* Tl2TeCl4IBr [I4]: ωB97X (remark: doubtful: it includes the strain energy of another functional's geometry) ΔE_mix vs. I4/m Tl₂TeCl₄I₂ and I4/m Tl₂TeCl₄Br₂ 4.273 meV/atom